Calculated properties

Crystal, Symmetry, Case, Functional, Remark, Result, expt.
triclinic SrGe₂O₅(110) surface, P1̄, 2 O termination above O, r2SCAN, -, surface energy 0.50 J/m2, -
scheelite-type KIO₄, -, "vacant K site (Va_K), reservoirs: phases into which the host would decompose", r2SCAN with HSE06 band edges, further charges may be stable, formation energy with Fermi level at valence band top (charge 0) 2.46 eV; formation energy with Fermi level at valence band top (charge -1) 4.27 eV, -
X1 phase Y₂SiO₅, -, "substitutional C on the O site (C_O), 4e site, x = 0.29, y = 0.07, z = 0.34, in the growth limit that most favours the defect", r2SCAN with HSE06 band edges, -, formation energy with Fermi level at valence band top (charge +4) -6.28 eV; formation energy with Fermi level at valence band top (charge +3) -3.90 eV; formation energy with Fermi level at valence band top (charge +1) 1.99 eV; formation energy with Fermi level at valence band top (charge -1) 8.02 eV; formation energy with Fermi level at valence band top (charge -2) 12.06 eV, -
cubic Zr₄Ni₂N, Fd3̄m, "neutral vacant N site (Va_N), N-rich chemical potentials", r2SCAN, -, unrelaxed formation energy 4.84 eV; change of net moment 0.0 μB, -
cubic Nb(110) surface, Im3̄m, Nb termination above Nb, r2SCAN, -, outer atoms move out from slab middle (Nb) -0.10 Å, -
δ-MoN(0001) surface, P6₃mc, N termination above 4 Mo, r2SCAN, -, work function 5.06 eV, MoN (phase not stated): work function = 5.33 eV (capacitor top electrode material)
cubic LuCu₅(110) surface, -, LuCu₃ termination above 2 Cu, r2SCAN, -, work function 3.51 eV, -
orthorhombic LaPtSn₃(131) surface, Cmmm, PtSn₃ termination above 2 La, r2SCAN, -, work function 3.89 eV, -
PdSeO4, C2/c, Pd vacancy, r2SCAN with HSE06 band edges, further charges may be stable, unpaired electrons (charge -1) 1; unpaired electrons (charge -2) 0.00, -
beta-Si₃N₄, -, Hf-B pair (Hf_Si–B_Si), PBE0, some electrons of B_Si–Hf_Si(-3) may be the host's own; some electrons of Hf_Si(-2) may be the host's own, binding energy (positive if they attract) (B_Si(-1) + Hf_Si(-2) → B_Si–Hf_Si(-3)) -0.45 eV, -
triclinic Na₂Cr₂O₇(101) surface, P1̄, "O termination above NaO₂, from the bulk band edges", r2SCAN, -, electron affinity 4.86 eV, -
SrZnAs₀.₇₃₃Sb₀.₂₆₇F, P4/nmm, random alloy, r2SCAN, -, volume 19.9 Å³/atom, -
tetragonal SrAu₂S₂, I4₁/amd, Au interstitial (Auᵢ), r2SCAN+rVV10 with HSE06 band edges, -, transition level above valence band (+1/0) 1.67 eV; transition level below conduction band (+1/0) 0.76 eV; transition level above valence band (0/-1) 1.97 eV; transition level below conduction band (0/-1) 0.46 eV; transition level above valence band (-1/-2) 2.28 eV; transition level below conduction band (-1/-2) 0.15 eV, -
ZB GaAs, -, Na interstitial (Naᵢ), HSE06, -, transition level below conduction band (+1/0) 0.00 eV, -
MnAlSi, I4mm, N on Si's site, r2SCAN with HSE06 band edges, further charges may be stable, unpaired electrons (charge +1) 0.00; unpaired electrons (charge -1) 0.00; unpaired electrons (charge -2) 1; unpaired electrons (charge -3) 2, -
YAP (YAlO₃), -, "neutral vacant Al site (Va_Al), Al-rich chemical potentials", r2SCAN, -, formation energy 13.04 eV, -
high-temperature tetragonal La₂CuO₄(101) surface, -, "O termination above La, from the bulk band edges", HSE06, -, ionization energy 4.55 eV, -
triclinic C₁₂H₁₄O₁₆Zn₃(001) surface, P1̄, HO termination above O, r2SCAN+rVV10, -, outer atoms move out from slab middle (H) -0.59 Å; outer atoms move out from slab middle (O) -1.03 Å, -
MnF4, I41/a, "(211) surface, ending in F over F and 3 F, from the bulk band edges", r2SCAN+U, -, ionization energy 10.23 eV, -
ordered zinc blende InGaAs₂, -, "migration of the H interstitial, 1+ charge state", HSE06, -, migration barrier (along [0 1 0]) 0.71 eV, -
monoclinic Sc₂Se₃, C2/m, "substitutional Br on the Se site (Br_Se), Wyckoff position 4i (0.26, 0, 0.75)", r2SCAN with HSE06 band edges, -, transition level above valence band (+1/0) 1.39 eV; transition level below conduction band (+1/0) 0.01 eV, -
orthorhombic MgZnSe₂, Pmn2₁, "Se on the Zn site (Se_Zn), in the growth environment that most promotes this defect", r2SCAN+rVV10 with HSE06 band edges, -, formation energy with Fermi level at valence band top (charge +2) 0.68 eV; formation energy with Fermi level at valence band top (charge +1) 1.02 eV; formation energy with Fermi level at valence band top (charge 0) 1.81 eV; formation energy with Fermi level at valence band top (charge -1) 3.85 eV; formation energy with Fermi level at valence band top (charge -2) 6.19 eV, -
orthorhombic SrMgAu(001) surface, Pnma, Sr termination above Au, r2SCAN, -, surface energy 0.70 J/m2, -
tetragonal Sr₂CuWO₆(112) surface, I4/m, a half-occupied layer of O termination above O, r2SCAN, -, outer atoms move out from slab middle (O) -0.12 Å, -
rhombohedral BaIr, R3̄m, -, r2SCAN+rVV10, -, exfoliation energy 32.3 meV/Å²; exfoliation energy 134 meV/atom; exfoliation energy from a better stacking 32.6 meV/Å²; layer states at Fermi level 0.81 per eV per atom; layer work function 2.57 eV, -
trigonal MgBe₂N₂(101̄2) surface, P3̄m1, N termination above Be, r2SCAN, -, surface energy 1.83 J/m2, -
rhombohedral Sr₂Pd₃Ge(101̄1) surface, R3̄m, a half-occupied layer of Pd termination above Sr, r2SCAN, -, surface energy 0.75 J/m2, -
monoclinic La₂MoO₆, P2₁/c, "migration of the La interstitial, ion charge: 3, path: the easiest", r2SCAN on a learned potential's paths, -, migration barrier 1.41 eV, -
BaZnAsF, P4/nmm, "La on Ba's site, in the growth that favours it most", r2SCAN with HSE06 band edges, -, formation energy with Fermi level in mid gap -0.29 eV, -
tetragonal BeCdSn₂As₄(110) surface, I4̄2m, a half-occupied layer of As termination above BeCdAs₂, r2SCAN+rVV10, -, work function 4.87 eV, -
chalcopyrite CdSiAs2, I-42d, -, r2SCAN, -, formation energy -0.20 eV/atom, formation enthalpy = -74.5 kJ/mol
rhombohedral BaAl₂Sb₂O₇, R32, Sb on the Al site (Sb_Al), r2SCAN with HSE06 band edges, further charges may be stable, unpaired electrons (charge +2) 0.00; unpaired electrons (charge +1) 1; unpaired electrons (charge 0) 0.00, -